DFT results

[r²SCAN + spin-orbit coupling] Cs2ZrI5Br (space group I4mm): VB spin splitting = 0.00 meV, k-linear spin-splitting coefficient of the valence band = 0.10 eV Å, energy separation of the spin-split conduction bands = 0.00 meV
[DFT (r2SCAN)] sodium lanthanum scandium selenide (Na4LaSc3Se8) (space group R-3m): volume = 24.5 Å^3/atom